Calculated properties

crystal  space group  functional  remark  enthalpy of formation [eV atom⁻¹]  experiment
Pt₃LuB  P4mm, No. 99  PET-OMAD-S (machine-learned potential)  -  -0.83  -
fluorite-type BaBr₂  -  optB88-vdW  doubtful: it includes the strain energy of another functional's geometry  -2.61  BaBr2 (Pnma): formation enthalpy = -757.3 kJ/mol (298 K)
NiRuMo₂  Cmmm, No. 65  RPA@PBEsol  doubtful: it includes the strain energy of another functional's geometry  0.05  -
Al₂HgSeTe₃  P1, No. 1  PET-OMat-S (machine-learned potential)  -  -0.46  -
AlZn3GaSe6  R3m  PET-OMAD-S+D3(BJ) (machine-learned potential)  -  -0.58  -
NiNb₂Si₂  Immm, No. 71  SCAN  -  -0.74  -
SrCe3Hg4  Im-3m  HSE  doubtful: it includes the strain energy of another functional's geometry  -0.75  -
InTi₂HfB  P4/mmm, No. 123  TM  -  -0.43  -
SrTeO₄  R3̄m, No. 166  N12  -  -1.51  -
MgCd2Te3  Cmc21  HSE  -  -0.75  -
SnPbSeTe  C2/m, No. 12  vdW-DF2  -  -0.46  -
IrRhAl2  Cmme  GGA-PBEsol  -  -0.71  -
TaSnVS₆  P3m1, No. 156  HSE  doubtful: it includes the strain energy of another functional's geometry  -0.81  -
Ga₄InAgTe₄Se₄  P4̄2m, No. 111  r²SCAN  -  -0.48  -
As₃P  P3̄m1, No. 164  optPBE-vdW  -  0.03  -
MgHg2O3  Immm  GGA-PBEsol  -  -1.01  -